Relaxed structures from a DFT study of these cases:
- a Si dangling bond (backed by two Si and one O) with added F near the interface of Hf0.5Zr0.5O2/SiO2 on Si(001)
- a Si dangling bond (backed by two Si and one O) near the interface of Hf0.5Zr0.5O2/SiO2 on Si(001)

They can include metastable forms and reference structures, such as a clean host or a free molecule. Learned potentials proposed many of the starting structures, and made any amorphous part.

A periodic cell (FH4Hf17O130Si122Zr16, charge -1), relaxed in r2SCAN:
290
Lattice="10.8885 0 0 0 10.8885 0 1.0861 -0.355 38.0228" pbc="T T T"
O 2.847 2.736 0.096
O 8.319 8.116 0.154
Si 4.027 3.858 0.284
Si 9.461 9.272 0.261
Si 1.595 1.732 0.405
Si 2.008 7.049 0.388
Si 4.12 9.377 0.405
Si 7.21 6.975 0.493
Si 7.501 1.797 0.576
Si 9.18 3.569 0.596
Si 0.247 8.15 1.538
Si 2.84 0.049 1.585
Si 8.483 0.018 1.709
Si 5.667 2.793 1.651
Si 3.026 5.459 1.732
Si 5.643 8.193 1.748
Si 0.104 2.756 1.84
Si 8.316 5.386 1.778
Si 4.261 1.38 2.964
Si 9.79 6.784 2.987
Si 1.555 9.53 2.981
Si 1.555 4.149 3.081
Si 6.929 4.121 3.144
Si 4.35 6.802 3.136
Si 7.041 9.573 3.059
Si 9.79 1.285 3.181
Si 5.603 0.025 4.377
Si 2.929 2.732 4.389
Si 8.325 2.711 4.43
Si 8.405 8.137 4.367
Si 2.92 8.19 4.387
Si 0.213 5.492 4.452
Si 5.652 5.466 4.54
Si 0.27 10.806 4.479
Si 1.609 1.369 5.802
Si 6.913 1.379 5.774
Si 4.247 4.092 5.809
Si 9.732 4.097 5.788
Si 1.585 6.841 5.788
Si 7.053 6.838 5.819
Si 9.755 9.425 5.789
Si 4.288 9.536 5.775
F 9.606 1.226 5.946
Si 8.493 0.122 7.021
Si 2.962 0.024 7.17
Si 0.222 2.739 7.18
Si 5.615 2.742 7.153
Si 2.933 5.492 7.15
Si 8.401 5.461 7.175
Si 0.222 8.134 7.178
Si 5.698 8.228 7.163
Si 1.585 4.138 8.507
Si 7.009 4.082 8.51
Si 4.321 6.835 8.498
Si 1.57 9.538 8.511
Si 7.109 9.626 8.452
Si 4.319 1.383 8.55
Si 9.74 1.387 8.595
Si 9.749 6.811 8.565
Si 5.729 0.025 9.864
Si 11.082 -0.018 9.89
Si 8.349 2.732 9.913
Si 2.966 2.8 9.86
Si 5.665 5.459 9.874
Si 11.115 5.454 9.909
Si 2.964 8.195 9.868
Si 8.368 8.212 9.873
Si 1.588 1.393 11.114
Si 9.698 4.109 11.235
Si 1.598 6.838 11.24
Si 7.01 6.837 11.232
Si 4.374 9.556 11.204
Si 7.025 1.367 11.318
Si 4.335 4.117 11.293
Si 9.715 9.536 11.299
Si 2.998 0.1 12.434
Si 11.072 2.666 12.464
Si 2.978 5.526 12.625
Si 8.355 5.492 12.604
Si 5.692 8.196 12.642
Si 11.125 8.186 12.614
Si 8.341 -0.026 12.722
Si 5.688 2.742 12.692
Si 1.544 4.053 13.739
Si 1.686 9.626 13.777
Si 4.299 1.324 13.974
Si 9.794 1.337 13.962
Si 9.749 6.831 13.972
Si 7.031 4.141 14.055
Si 4.269 6.933 14.066
Si 7.01 9.494 14.176
Si 2.636 2.526 15.093
Si 10.954 5.193 15.104
Si 0.573 0.202 15.195
Si 8.743 2.988 15.218
Si 3.293 8.783 15.249
Si 5.864 5.785 15.333
Si 5.11 10.408 15.278
Si 8.246 7.864 15.483
O 1.575 1.411 15.66
O 9.866 4.093 15.731
O 7.07 6.781 15.817
H 0.859 5.819 16.187
O 3.076 3.341 16.438
O 8.179 2.221 16.555
O 11.214 10.264 16.603
H 5.389 -0.062 16.685
O 5.112 5.426 16.743
O 2.503 8.655 16.724
O 8.915 8.134 16.978
Si 1.299 9.372 17.562
Si 7.862 2.752 18.044
Si 2.597 3.399 17.976
O 6.48 3.589 17.953
O 10.029 5.94 18.004
O 1.071 3.992 18.094
Si 5.306 4.682 18.149
Si 9.79 7.533 18.208
O 11.233 8.264 18.264
O 2.679 1.921 18.608
O 9.228 3.501 18.552
Si 10.508 4.524 18.648
O 3.823 4.235 18.67
O 1.984 10.269 18.73
O 7.454 1.539 19.009
O 5.921 5.623 19.323
Si 2.074 0.774 19.549
O 9.003 7.761 19.645
O 11.456 1.277 19.921
O 6.649 10.113 20.01
O 10.753 4.792 20.223
Si 7.527 0.579 20.288
O 9.12 0.269 20.473
Si 6.377 5.239 20.828
O 2.938 0.607 20.904
Si 10.385 1.044 21.081
O 7.833 4.603 21.099
Si 9.21 8.031 21.232
Hf 6 8.835 21.338
O 5.3 4.186 21.474
O 6.364 6.71 21.537
O 10.399 8.987 21.567
O 7.079 1.242 21.684
O 3.272 5.778 21.709
Zr 9.74 4.5 21.826
O 10.032 2.435 21.914
O 4.147 8.263 21.941
O 9.354 6.637 22.11
O 7.871 8.621 22.057
O 2.866 3.163 22.202
Si 3.906 4.384 22.234
O 1.552 7.692 22.198
O 11.029 0.304 22.377
Si 3.024 7.2 22.421
O 5.403 10.305 22.612
Hf 3.159 1.062 22.81
O 11.316 4.816 23.177
Zr 0.687 9.245 23.152
O 2.579 9.99 23.318
Zr 7.6 6.665 23.369
Hf 6.588 0.878 23.575
O 4.906 1.969 23.617
O 1.602 1.832 23.772
O 3.852 4.611 23.895
O 6.472 5.037 23.854
Hf 10.44 1.566 23.983
O 8.419 1.99 24.037
O 8.87 4.894 23.969
O 3.347 7.213 24.094
O 5.884 7.637 24.099
Hf 1.859 3.842 24.214
Zr 4.439 9.219 24.169
O 11.484 7.847 24.726
Zr 10.442 6.037 24.787
O 8.738 7.482 24.842
O 10.627 10.649 24.795
O 6.261 10.169 24.925
Hf 5.045 5.948 25.029
O 3.725 0.341 25.114
Zr 7.525 3.637 25.064
O 10.997 3.095 25.301
O 1.406 5.487 25.512
O 6.588 1.695 25.587
Zr 4.548 2.225 25.792
O 2.707 3.03 25.955
O 5.596 4.046 25.971
Hf 2.158 7.329 26.07
O 3.716 8.774 26.09
O 6.718 6.284 26.362
O 3.778 6.053 26.566
O 8.63 9.758 26.591
O 9.793 6.003 26.667
Zr 6.826 -0.242 26.814
Hf 8.308 7.593 26.846
Hf 10.533 10.45 26.844
O 1.464 0.795 26.914
O 1.271 9.13 26.933
O 8.005 3.757 26.97
Zr 3.028 10.48 26.974
O 9.937 1.48 27.111
Hf 0.927 2.733 27.207
O 4.725 0.88 27.406
O 6.518 8.798 27.623
Zr 6.5 4.93 27.944
O 1.896 6.878 28.107
O 9.958 7.928 28.114
O 7.295 1.14 28.246
O 10.396 3.931 28.264
O 2.243 3.763 28.39
Hf 8.885 2.514 28.464
O 4.905 3.646 28.475
Zr 3.355 5.472 28.561
O 8.023 6.183 28.61
Hf 9.955 5.866 28.834
O 5.214 6.4 28.921
O 10.607 10.342 28.934
O 2.772 9.712 28.959
Zr 11.709 8.518 29.064
Zr 5.614 1.883 29.273
O 0.903 1.87 29.422
O 7.295 3.474 29.472
Hf 5.774 8.329 29.463
O 5.42 10.471 29.72
O 3.728 1.5 29.95
O 11.077 6.926 30.201
Hf 2.346 2.953 30.282
O 9.253 1.885 30.354
O 2.911 5.085 30.451
O 7.379 8.194 30.455
Hf 3.618 10.363 30.599
Zr 10.882 0.492 30.674
O 9.54 4.686 30.799
O 4.414 8.47 30.967
O 0.891 9.363 30.983
O 5.827 2.529 31.321
Zr 7.911 3.259 31.496
O 1.97 0.864 31.673
O 1.031 3.683 31.716
Si 10.564 4.51 32.029
Si 7.706 8.411 32.023
O 7.067 4.971 32.143
O 3.477 3.353 32.158
Hf 11.16 7.865 32.24
O 2.39 7.214 32.335
O 9.168 7.853 32.283
O 9.871 0.124 32.388
O 7.462 9.964 32.375
Si 4.822 2.6 32.606
Zr 2.505 5.175 32.566
O 7.775 1.708 32.711
O 11.215 5.814 32.711
O 3.208 9.839 32.767
O 6.496 7.614 32.853
Si 8.389 0.254 33.019
O 4.276 1.105 32.966
O 4.727 5.957 33.039
Hf 4.052 7.956 33.044
Si 2.755 0.479 33.07
O 9.739 3.602 33.131
Si 6.375 5.959 33.186
O 5.433 3.331 33.927
O 11.193 8.73 34.013
O 1.924 0.783 34.382
O 2.433 5.221 34.517
O 8.223 0.068 34.634
O 7.189 5.842 34.588
Si 9.971 3.443 34.801
O 3.405 7.635 34.894
O 11.5 2.887 35.115
O 8.773 2.511 35.311
O 9.632 4.919 35.348
O 9.256 7.474 35.307
O 3.472 2.558 35.38
Si 1.947 1.962 35.515
Si 5.099 2.818 35.464
Si 2.439 6.477 35.546
Si 10.747 8.155 35.452
O 6.18 1.585 35.599
Si 8.485 6.07 35.561
Si 7.791 1.253 35.651
O 11.815 6.992 35.808
O 5.43 3.833 36.691
O 10.808 9.244 36.677
O 1.859 1.274 36.972
O 2.873 5.902 36.994
O 8.147 0.799 37.142
O 7.862 6.006 37.052
H 5.859 9.563 37.203
H 10.73 3.619 37.273
O 4.12 7.885 37.952

A periodic cell (FH4Hf17O130Si122Zr16, charge -1), relaxed in r2SCAN:
290
Lattice="10.8885 0 0 0 10.8885 0 1.0861 -0.355 38.0228" pbc="T T T"
O 2.892 2.751 0.096
O 8.341 8.149 0.145
Si 9.476 9.317 0.245
Si 4.058 3.889 0.279
Si 1.635 1.756 0.419
Si 2.039 7.085 0.384
Si 4.147 9.404 0.421
Si 7.24 7.001 0.498
Si 7.565 1.841 0.56
Si 9.241 3.615 0.6
Si 0.278 8.225 1.501
Si 2.878 0.079 1.605
Si 5.732 2.826 1.614
Si 8.508 0.053 1.721
Si 3.045 5.485 1.725
Si 8.362 5.426 1.789
Si 5.672 8.217 1.756
Si 0.155 2.799 1.855
Si 4.357 1.417 2.927
Si 9.823 6.891 2.953
Si 1.559 9.579 2.991
Si 6.966 4.142 3.143
Si 1.59 4.186 3.101
Si 4.367 6.827 3.135
Si 7.058 9.606 3.063
Si 9.821 1.33 3.192
Si 3.002 2.754 4.338
Si 5.652 0.067 4.378
Si 8.375 2.742 4.431
Si 0.227 5.568 4.396
Si 2.931 8.227 4.385
Si 8.437 8.201 4.363
Si 0.292 -0.016 4.497
Si 5.681 5.489 4.534
Si 1.717 1.372 5.728
Si 9.733 4.193 5.702
Si 7.01 1.393 5.787
Si 4.28 4.101 5.802
Si 1.596 6.867 5.78
Si 7.091 6.859 5.814
Si 9.768 9.524 5.803
Si 4.307 9.572 5.773
Si 0.926 3.442 6.415
Si 8.344 -0.022 7.109
Si 5.652 2.741 7.141
Si 2.993 5.544 7.129
Si 5.701 8.227 7.134
Si 2.957 0.019 7.17
Si 8.402 5.449 7.168
Si 0.221 8.166 7.163
F 10.541 2.19 8.03
Si 4.318 1.388 8.529
Si 7.007 4.077 8.515
Si 1.671 4.22 8.484
Si 9.754 6.808 8.54
Si 4.355 6.868 8.492
Si 1.564 9.532 8.516
Si 7.031 9.549 8.529
Si 9.508 1.156 8.739
Si 2.935 2.791 9.831
Si 5.676 0.021 9.887
Si 5.649 5.447 9.868
Si 11.108 5.423 9.875
Si 2.951 8.178 9.862
Si 8.365 8.159 9.895
Si 11.036 10.762 9.943
Si 8.24 2.685 9.967
Si 1.542 1.375 11.081
Si 9.684 4.064 11.205
Si 1.574 6.807 11.225
Si 6.986 6.8 11.244
Si 4.336 9.53 11.216
Si 4.306 4.092 11.278
Si 6.951 1.333 11.378
Si 9.682 9.463 11.357
Si 2.951 0.085 12.42
Si 11.051 2.642 12.459
Si 8.344 5.447 12.594
Si 2.956 5.503 12.612
Si 11.113 8.13 12.643
Si 5.671 8.173 12.648
Si 8.308 -0.06 12.741
Si 5.632 2.73 12.721
Si 1.523 4.03 13.732
Si 1.66 9.605 13.782
Si 4.246 1.298 13.979
Si 9.77 1.31 13.958
Si 9.726 6.781 13.985
Si 7.011 4.114 14.062
Si 4.243 6.906 14.064
Si 6.984 9.466 14.192
Si 2.598 2.504 15.101
Si 10.935 5.154 15.112
Si 0.543 0.179 15.202
Si 8.723 2.956 15.224
Si 3.271 8.76 15.248
Si 5.841 5.762 15.336
Si 5.079 10.386 15.278
Si 8.225 7.833 15.488
O 1.526 1.402 15.672
O 9.854 4.049 15.74
O 7.044 6.758 15.825
H 0.847 5.778 16.191
O 3.05 3.323 16.438
O 8.163 2.188 16.562
O 11.19 10.24 16.609
H 5.349 -0.073 16.683
O 5.086 5.405 16.744
O 2.482 8.636 16.724
O 8.9 8.107 16.978
Si 1.28 9.351 17.567
O 6.473 3.581 17.943
Si 7.848 2.733 18.047
Si 2.583 3.377 17.98
O 10.012 5.916 18.005
O 1.058 3.97 18.104
Si 5.292 4.664 18.151
Si 9.775 7.509 18.211
O 11.218 8.239 18.266
O 2.668 1.896 18.604
O 9.216 3.476 18.556
O 3.813 4.208 18.673
Si 10.494 4.503 18.654
O 1.964 10.248 18.735
O 7.427 1.53 19.018
O 5.907 5.606 19.324
Si 2.062 0.754 19.553
O 8.99 7.743 19.647
O 11.447 1.265 19.926
O 6.639 10.1 20.015
O 10.74 4.778 20.226
Si 7.515 0.567 20.293
O 9.11 0.262 20.467
Si 6.369 5.23 20.83
O 2.927 0.592 20.908
Si 10.373 1.035 21.084
O 7.825 4.594 21.098
Si 9.203 8.02 21.233
Hf 5.992 8.826 21.347
O 5.294 4.177 21.479
O 6.358 6.701 21.536
O 10.394 8.976 21.561
O 7.074 1.229 21.691
O 3.266 5.77 21.712
Zr 9.73 4.489 21.832
O 10.022 2.425 21.915
O 4.137 8.255 21.939
O 9.348 6.628 22.112
O 7.866 8.612 22.061
O 2.862 3.154 22.204
Si 3.9 4.376 22.239
O 1.544 7.682 22.201
O 11.012 0.293 22.381
Si 3.017 7.192 22.423
O 5.391 10.301 22.616
Hf 3.155 1.054 22.813
O 11.309 4.807 23.179
Zr 0.678 9.237 23.153
O 2.569 9.982 23.32
Zr 7.594 6.661 23.372
Hf 6.582 0.871 23.582
O 4.901 1.965 23.619
O 1.596 1.823 23.771
O 3.846 4.604 23.899
O 6.466 5.033 23.857
Hf 10.434 1.559 23.988
O 8.413 1.985 24.041
O 8.864 4.888 23.972
O 3.341 7.207 24.096
O 5.877 7.633 24.095
Hf 1.852 3.834 24.216
Zr 4.43 9.214 24.172
O 11.478 7.843 24.728
Zr 10.437 6.032 24.788
O 8.733 7.479 24.842
O 10.622 10.643 24.799
O 6.254 10.163 24.929
Hf 5.039 5.943 25.03
O 3.719 0.337 25.112
Zr 7.519 3.632 25.067
O 10.994 3.089 25.304
O 1.401 5.482 25.512
O 6.583 1.692 25.59
Zr 4.542 2.224 25.792
O 2.701 3.025 25.957
O 5.591 4.043 25.974
Hf 2.153 7.325 26.072
O 3.711 8.77 26.092
O 6.713 6.284 26.362
O 3.774 6.051 26.568
O 8.624 9.758 26.593
O 9.791 6.003 26.668
Zr 6.82 -0.242 26.818
Hf 8.305 7.594 26.847
Hf 10.528 10.448 26.849
O 1.46 0.793 26.918
O 1.268 9.129 26.934
O 8.002 3.757 26.97
Zr 3.024 10.478 26.974
O 9.934 1.478 27.115
Hf 0.926 2.731 27.213
O 4.719 0.881 27.406
O 6.514 8.798 27.625
Zr 6.498 4.933 27.948
O 1.891 6.877 28.108
O 9.957 7.931 28.112
O 7.292 1.142 28.249
O 10.394 3.932 28.266
O 2.243 3.766 28.394
Hf 8.882 2.516 28.466
O 4.904 3.651 28.483
Zr 3.354 5.475 28.566
O 8.023 6.186 28.611
Hf 9.955 5.869 28.835
O 5.213 6.404 28.923
O 10.606 10.343 28.939
O 2.773 9.712 28.957
Zr 11.71 8.521 29.064
Zr 5.613 1.885 29.278
O 0.908 1.873 29.426
O 7.296 3.479 29.474
Hf 5.773 8.334 29.466
O 5.417 10.474 29.722
O 3.728 1.503 29.956
O 11.076 6.932 30.201
Hf 2.349 2.959 30.288
O 9.256 1.89 30.354
O 2.912 5.09 30.456
O 7.381 8.204 30.457
Hf 3.613 10.365 30.601
Zr 10.885 0.497 30.677
O 9.545 4.692 30.801
O 4.414 8.475 30.969
O 0.904 9.369 30.981
O 5.831 2.533 31.323
Zr 7.914 3.267 31.497
O 1.971 0.872 31.683
O 1.037 3.689 31.721
Si 10.57 4.518 32.031
Si 7.712 8.419 32.024
O 7.072 4.979 32.147
O 3.485 3.362 32.165
Hf 11.167 7.872 32.239
O 2.398 7.219 32.336
O 9.175 7.862 32.28
O 9.876 0.13 32.389
O 7.467 9.972 32.38
Si 4.829 2.606 32.611
Zr 2.511 5.182 32.575
O 7.782 1.717 32.712
O 11.221 5.823 32.711
O 3.213 9.846 32.769
O 6.503 7.621 32.855
Si 8.394 0.262 33.022
O 4.282 1.112 32.972
Hf 4.059 7.964 33.045
Si 2.761 0.486 33.078
O 9.749 3.613 33.136
O 4.735 5.964 33.051
Si 6.383 5.967 33.194
O 5.449 3.333 33.928
O 11.2 8.746 34.005
O 1.939 0.792 34.397
O 2.428 5.246 34.525
O 8.232 0.081 34.636
O 7.202 5.851 34.593
Si 9.987 3.458 34.805
O 3.408 7.657 34.894
O 11.515 2.897 35.122
O 8.787 2.527 35.311
O 9.264 7.491 35.298
O 3.489 2.574 35.384
O 9.649 4.935 35.353
Si 10.749 8.184 35.447
Si 1.965 1.975 35.526
Si 5.117 2.833 35.469
O 6.201 1.604 35.619
Si 8.5 6.085 35.564
Si 2.44 6.505 35.551
Si 7.812 1.267 35.658
O 11.821 7.029 35.819
O 5.446 3.863 36.682
O 10.798 9.289 36.656
O 1.887 1.298 36.989
O 2.882 5.934 36.996
O 8.198 0.813 37.141
O 7.885 6.03 37.058
H 5.891 9.621 37.235
H 10.811 3.68 37.289
O 4.17 7.902 37.941

A periodic cell (FH4Hf17O130Si122Zr16, charge -1), relaxed in r2SCAN:
290
Lattice="10.8885 0 0 0 10.8885 0 1.0861 -0.355 38.0228" pbc="T T T"
O 2.89 2.763 0.108
O 8.352 8.137 0.165
Si 9.483 9.307 0.25
Si 4.069 3.89 0.273
Si 1.635 1.762 0.414
Si 2.044 7.095 0.375
Si 4.145 9.417 0.416
Si 7.237 6.999 0.499
Si 7.563 1.833 0.553
Si 9.234 3.613 0.589
Si 0.279 8.208 1.522
Si 2.868 0.083 1.608
Si 5.732 2.819 1.62
Si 8.515 0.053 1.714
Si 3.075 5.507 1.705
Si 5.675 8.23 1.748
Si 0.146 2.799 1.847
Si 8.356 5.415 1.791
Si 4.354 1.402 2.935
Si 1.611 4.201 3.049
Si 9.82 6.86 2.971
Si 1.559 9.574 3.002
Si 4.382 6.837 3.133
Si 7.074 9.607 3.061
Si 9.824 1.328 3.188
Si 6.971 4.128 3.154
Si 3.043 2.794 4.3
Si 5.673 0.062 4.4
Si 8.391 2.729 4.447
Si 0.269 5.572 4.39
Si 2.945 8.23 4.385
Si 8.449 8.21 4.386
Si 0.293 -0.002 4.505
Si 5.697 5.5 4.531
Si 1.752 1.427 5.684
Si 9.774 4.195 5.702
Si 7.028 1.384 5.811
Si 4.304 4.115 5.801
Si 1.602 6.89 5.788
Si 7.088 6.867 5.818
Si 9.763 9.55 5.824
Si 4.312 9.567 5.776
Si 0.467 2.953 6.901
Si 2.952 5.509 7.126
Si 8.294 10.817 7.137
Si 2.975 0.054 7.159
Si 5.661 2.75 7.155
Si 8.425 5.473 7.167
Si 0.226 8.185 7.179
Si 5.638 8.166 7.156
F 10.452 1.877 7.711
Si 4.329 1.396 8.542
Si 7.017 4.115 8.51
Si 1.625 4.183 8.508
Si 4.293 6.809 8.514
Si 6.985 9.513 8.527
Si 1.595 9.556 8.508
Si 9.758 6.825 8.555
Si 9.002 0.66 9.228
Si 2.954 2.786 9.849
Si 5.7 0.037 9.887
Si 8.267 2.743 9.933
Si 5.649 5.448 9.874
Si 11.1 5.45 9.896
Si 2.951 8.191 9.864
Si 8.371 8.184 9.895
Si 11.074 10.774 9.92
Si 1.545 1.377 11.085
Si 9.677 4.087 11.214
Si 1.575 6.833 11.245
Si 6.994 6.814 11.241
Si 4.345 9.551 11.214
Si 6.976 1.383 11.348
Si 4.313 4.103 11.303
Si 9.708 9.492 11.333
Si 2.949 0.089 12.426
Si 11.044 2.648 12.452
Si 2.957 5.517 12.613
Si 8.338 5.458 12.602
Si 5.679 8.191 12.645
Si 8.313 -0.038 12.694
Si 5.619 2.732 12.736
Si 11.097 8.126 12.657
Si 1.522 4.035 13.722
Si 1.658 9.604 13.78
Si 9.761 1.309 13.948
Si 4.238 1.298 13.99
Si 9.72 6.778 13.999
Si 7.005 4.126 14.065
Si 4.248 6.918 14.057
Si 7.003 9.495 14.176
Si 2.588 2.505 15.095
Si 10.931 5.151 15.11
Si 0.537 0.184 15.193
Si 8.722 2.958 15.215
Si 3.275 8.77 15.243
Si 5.845 5.777 15.333
Si 5.088 10.389 15.274
Si 8.223 7.851 15.484
O 1.502 1.419 15.674
O 9.862 4.037 15.746
O 7.024 6.797 15.832
H 0.849 5.774 16.186
O 3.043 3.33 16.43
O 8.156 2.192 16.555
O 11.188 10.241 16.602
H 5.36 -0.079 16.681
O 5.089 5.409 16.74
O 2.485 8.639 16.72
O 8.895 8.121 16.98
Si 1.278 9.352 17.556
Si 7.845 2.734 18.039
Si 2.58 3.382 17.971
O 6.468 3.579 17.952
O 10.006 5.921 17.999
O 1.054 3.973 18.103
Si 5.289 4.667 18.144
Si 9.774 7.515 18.203
O 11.218 8.242 18.263
O 2.667 1.901 18.597
O 9.21 3.48 18.555
Si 10.489 4.506 18.642
O 3.809 4.213 18.667
O 1.96 10.25 18.728
O 7.434 1.527 19.011
O 5.902 5.609 19.322
Si 2.059 0.757 19.539
O 8.993 7.743 19.647
O 11.445 1.27 19.918
O 6.642 10.1 20.011
O 10.734 4.782 20.218
Si 7.517 0.567 20.286
O 9.11 0.26 20.474
Si 6.365 5.227 20.824
O 2.924 0.595 20.898
Si 10.377 1.036 21.078
O 7.822 4.595 21.101
Si 9.203 8.018 21.231
Hf 5.992 8.821 21.335
O 5.293 4.173 21.476
O 6.352 6.697 21.537
O 10.388 8.978 21.569
O 7.071 1.232 21.683
O 3.266 5.769 21.711
Zr 9.73 4.489 21.822
O 10.025 2.424 21.914
O 4.139 8.254 21.944
O 9.35 6.627 22.114
O 7.862 8.605 22.057
O 2.857 3.155 22.2
Si 3.899 4.374 22.234
O 1.544 7.682 22.2
O 11.025 0.296 22.374
Si 3.016 7.19 22.422
O 5.4 10.293 22.61
Hf 3.149 1.053 22.799
Zr 0.68 9.238 23.15
O 11.307 4.806 23.176
O 2.573 9.983 23.316
Zr 7.591 6.654 23.365
Hf 6.582 0.868 23.571
O 4.897 1.958 23.611
O 1.598 1.824 23.772
O 3.847 4.599 23.896
O 6.464 5.026 23.858
Hf 10.435 1.56 23.979
O 8.414 1.981 24.038
O 8.863 4.885 23.972
O 3.339 7.203 24.095
O 5.876 7.626 24.099
Hf 1.851 3.834 24.211
Zr 4.433 9.21 24.165
O 11.477 7.843 24.726
Zr 10.436 6.032 24.78
O 8.73 7.475 24.838
O 10.623 10.645 24.794
O 6.255 10.161 24.925
Hf 5.038 5.939 25.029
O 3.72 0.333 25.114
Zr 7.52 3.629 25.064
O 10.993 3.087 25.3
O 1.399 5.481 25.508
O 6.581 1.69 25.583
Zr 4.54 2.22 25.78
O 2.701 3.026 25.956
O 5.591 4.039 25.978
Hf 2.151 7.324 26.067
O 3.711 8.767 26.089
O 6.712 6.282 26.364
O 3.772 6.048 26.567
O 8.627 9.757 26.588
O 9.791 6.003 26.663
Zr 6.824 -0.242 26.809
Hf 8.306 7.591 26.84
Hf 10.531 10.447 26.842
O 1.462 0.792 26.918
O 1.269 9.128 26.931
O 8.002 3.755 26.969
Zr 3.027 10.477 26.968
O 9.936 1.476 27.113
Hf 0.927 2.731 27.205
O 4.719 0.886 27.404
O 6.516 8.799 27.621
Zr 6.499 4.931 27.946
O 1.888 6.874 28.105
O 9.958 7.93 28.109
O 7.292 1.142 28.244
O 10.396 3.931 28.263
O 2.242 3.765 28.392
Hf 8.884 2.515 28.461
O 4.903 3.656 28.493
Zr 3.355 5.475 28.561
O 8.025 6.182 28.61
Hf 9.958 5.868 28.827
O 5.213 6.406 28.921
O 10.607 10.342 28.936
O 2.775 9.707 28.955
Zr 11.711 8.52 29.059
Zr 5.614 1.884 29.27
O 0.91 1.872 29.427
O 7.298 3.476 29.473
Hf 5.777 8.333 29.461
O 5.417 10.472 29.718
O 3.73 1.5 29.956
O 11.074 6.933 30.201
Hf 2.352 2.958 30.283
O 9.257 1.887 30.352
O 2.911 5.091 30.455
O 7.384 8.201 30.454
Hf 3.614 10.363 30.596
Zr 10.887 0.495 30.671
O 9.548 4.687 30.8
O 4.418 8.473 30.969
O 0.907 9.368 30.979
O 5.836 2.527 31.321
Zr 7.918 3.263 31.491
O 1.975 0.869 31.682
O 1.042 3.686 31.721
Si 10.574 4.515 32.028
Si 7.714 8.418 32.02
O 3.49 3.361 32.161
O 7.079 4.975 32.15
Hf 11.169 7.87 32.232
O 2.4 7.218 32.335
O 9.177 7.863 32.282
O 9.88 0.127 32.387
O 7.468 9.971 32.376
Si 4.833 2.603 32.605
Zr 2.514 5.181 32.567
O 7.787 1.716 32.715
O 11.224 5.82 32.709
O 3.218 9.844 32.769
O 6.507 7.619 32.855
Si 8.399 0.26 33.016
O 4.285 1.113 32.977
O 4.74 5.962 33.049
Hf 4.064 7.963 33.038
Si 2.765 0.484 33.075
O 9.756 3.608 33.136
Si 6.387 5.966 33.191
O 5.454 3.332 33.923
O 11.204 8.74 34.006
O 1.944 0.79 34.395
O 2.436 5.239 34.522
O 8.239 0.075 34.633
O 7.203 5.852 34.595
Si 9.992 3.455 34.801
O 3.413 7.655 34.891
O 11.52 2.896 35.125
O 8.796 2.522 35.314
O 9.268 7.488 35.308
O 3.496 2.572 35.387
O 9.65 4.93 35.352
Si 10.757 8.174 35.446
Si 1.971 1.975 35.521
Si 5.124 2.828 35.461
Si 2.447 6.5 35.542
O 6.207 1.598 35.613
Si 8.503 6.081 35.563
Si 7.817 1.261 35.65
O 11.825 7.018 35.817
O 5.459 3.854 36.678
O 10.81 9.274 36.664
O 1.893 1.297 36.986
O 2.89 5.937 36.994
O 8.195 0.806 37.137
O 7.891 6.022 37.061
H 5.886 9.639 37.231
H 10.808 3.682 37.281
O 4.157 7.927 37.933
